[ReO₃(HO₂)(H₂O₂)(H₂O)] (solvent: water), distorted octahedral, singlet, ligand bound by 1 O and 1 OH, protonated at O ×2 and coordinated O; ligand, in any protonation state: peroxide
functional: B3LYP-D4/C-PCM with no outer waters
Re-O(ligand) coordination bond length: 2.015 Å
bond length from Re to the ligand's OH: 2.461 Å
shortest bond length from Re to oxo: 1.712 Å
longest bond length from Re to oxo: 1.725 Å
rhenium–water bond length: 2.275 Å